First-principles data

formula, method, remark, result
P-3m1 SnS2(0001) on C2/c Nb2O5(001), r2SCAN+rVV10, -, work of separation W_sep 0.219 J/m²; shortest interfacial contact distance 2.89 angstrom; interface dipole -0.0499 eV
rhombohedral SbI3(10-11) with an orthorhombic ScAlO3(100) overlayer, r2SCAN+rVV10, -, work of separation W_sep 0.577 J/m²; shortest interfacial contact distance 2.10 angstrom; interface dipole -0.562 eV
cubic CaF2(111) with a trigonal ZrTe2(0001) overlayer, r2SCAN+rVV10, this method failed a lab check: work of separation, work of separation W_sep 0.302 J/m²
cubic BaF2(111) with a face-centered cubic Au(111) overlayer, r2SCAN+rVV10, this method failed a lab check: work of separation, work of separation W_sep 0.452 J/m²
P43212 SiO2(101) on F-43m SiGe(110), r2SCAN+rVV10, -, work of separation W_sep 1.98 J/m²; shortest interfacial contact distance 1.65 angstrom; interface dipole 1.10 eV
Fm-3m PbTe(111) on Pnma SnSe(100), r2SCAN+rVV10, -, work of separation W_sep 0.367 J/m²; shortest interfacial contact distance 3.42 angstrom; interface dipole 0.213 eV
Fm-3m Cu(100) on Pm-3m TmMg(100), r2SCAN+rVV10, -, work of separation W_sep 2.87 J/m²; shortest interfacial contact distance 2.54 angstrom; contact potential 1.44 eV
P4/nmm SrTiN2(001) on Pnma CaTiO3(010), r2SCAN+rVV10, -, work of separation W_sep 2.96 J/m²; shortest interfacial contact distance 2.09 angstrom; interface dipole -3.02 eV